DFT results

crystal; method; remark; adsorption energy of the adatom attached to the step from the lower terrace, free-atom reference (negative = bound) [eV]
single Cu adatom at an In-substituted A-type step of Cu(111), with every second edge atom replaced by In; PBEsol; "the same calculation in r2SCAN+rVV10 missed its lab check on metal adatoms; the adatom is metastable, as it's lower once it enters or rearranges the surface; the added element's arrangement is assumed"; -3.762
Mo/Mo(110), single adatom at a close-packed step with alternating Mo and In edge atoms; r²SCAN+rVV10; "this method missed its lab check on metal adatoms; the adatom is metastable, as it's lower once it enters or rearranges the surface; the slab's magnetism may be an artefact; the added element's arrangement is assumed"; -5.387
a single Ru adatom at an A step (with a square microfacet) of Ir(111); PBEsol; "the same calculation in r2SCAN+rVV10 missed its lab check on metal adatoms; functionals disagree on its spin"; -7.300
single Ru adatom at a close-packed step of Rh(100); r²SCAN+rVV10; "this method missed its lab check on metal adatoms; the program warned about an electronic state; functionals disagree on its spin; the slab's magnetism may be an artefact"; -5.917